Simulation summary

We ran SOGGA on Ag2 Al1 Co3(1 0 0) surface (space group C2/m, no. 12) (slab thickness = 16.2 Å) and found that its theoretical energy gap is 0.00 eV.
We ran HSE on a film, in (11$\bar{2}$0) orientation, of Pd1 Te1 (about 10 Å thick, with platinum in place of the outermost palladium) and found that its theoretical energy gap is 0.00 eV.
When Ba1 Na2 Se4 Si1(1 0 0) surface (space group I$\bar{4}$2m, no. 121) (slab thickness = 3.7 Å) is calculated with HSE, the theoretical energy gap is 2.68 eV.
We ran WC on the (110) surface of Heusler ScPd2In (space group Fm-3m) (6.9 Å film) and found that its theoretical energy gap is 0.00 eV.
We ran HSE on Fe1 Mn1 Si1(10$\bar{1}$0) surface (space group P$\bar{6}$2m, no. 189) (slab thickness = 5.5 Å) and found that its theoretical energy gap is 0.00 eV.
When a film, in (110) orientation, of Mn1 Ta1 (about 13 Å thick, with ruthenium in place of the outermost manganese) is calculated with HSE12, the theoretical energy gap is 0.00 eV.
We ran r2SCAN+SOC on ScZnIn (space group P-62m) and found that its theoretical energy gap is 0.00 eV.
When the (010) surface of RbInP (space group C2/m) (4.2 Å film) is calculated with HSE, the theoretical energy gap is 0.86 eV.
We ran GGA-PBEsol on As2 Ba2 Pt1(0 1 0) surface (space group C2/m, no. 12) (slab thickness = 8.5 Å) and found that its theoretical energy gap is 0.00 eV.
We ran PBEsol+D3(BJ) on As2 Si1 Sr1(1 1 0) surface (space group I$\bar{4}$2d, no. 122) (slab thickness = 10.1 Å) and found that its theoretical energy gap is 1.28 eV.
When Rh2 Sn2 Sr1 (space group I4/mmm, no. 139) is calculated with rev-vdW-DF2, the theoretical energy gap is 0.00 eV.
When Au1 O3 Ra2(0 0 1) surface (space group Immm, no. 71) (slab thickness = 20.1 Å) is calculated with HSE, the theoretical energy gap is 0.00 eV.
When Ag2 Cu1 In4(0 0 1) surface (space group C2/m, no. 12) (slab thickness = 10.8 Å) is calculated with HSE, the theoretical energy gap is 0.00 eV.
We ran HSE on a film, in (11$\bar{2}$0) orientation, of F6 Rb1 Ru1 (about 8 Å thick, with bromine in place of the outermost fluorine) and found that its theoretical energy gap is 1.91 eV.
When Ag1 Rh1 Ti4 (space group P4/mmm, no. 123) is calculated with HISS, the theoretical energy gap is 0.00 eV.
We ran r²SCAN on Ge4 Ni1 Pt1 Zr2 (space group Pm, no. 6) and found that its theoretical energy gap is 0.00 eV.
We ran GGA-PBEsol on Co5 W1 (space group Pm, no. 6) (remark: doubtful: it relaxed to a cell whose proportions differ from the given one's by over 8%) and found that its theoretical energy gap is 0.00 eV.
When Ba3 Mg1 Sb6 Zn5 (space group P31m, no. 157) is calculated with HSE, the theoretical energy gap is 0.51 eV.
We ran BEEF-vdW on B4AlP3As2 (space group Imm2) and found that its theoretical energy gap is 0.83 eV.
When Cd1 Fr1 P1(1 0 0) surface (space group P4/nmm, no. 129) (slab thickness = 20.2 Å) is calculated with HSEsol+SOC, the theoretical energy gap is 0.64 eV.
When Pd2 Pt3(1 1 0) surface (space group I4/mmm, no. 139) (slab thickness = 7.8 Å) is calculated with HSE, the theoretical energy gap is 0.00 eV.
When NbIr3 (space group P63/mmc) is calculated with HSEsol, the theoretical energy gap is 0.00 eV.
We ran HISS on Ag3 Pd1(10$\bar{1}$1) surface (space group P6$_3$/mmc, no. 194) (slab thickness = 10.1 Å) and found that its theoretical energy gap is 0.00 eV.
When CoNi2B (space group P1) is calculated with GGA-PBEsol, the theoretical energy gap is 0.00 eV.